Calculated properties

Within DD-r2SCANH with spin-orbit coupling, La2Al4O9 [Pbam] is found to have a minimum direct energy gap less the fundamental gap with the dielectric-dependent hybrid DD-r²SCANH of 0.06 eV.

CaScTl [Pnma] (spin-restricted) was studied in r2SCAN, where its volume per atom equals 27.8 A^3/atom.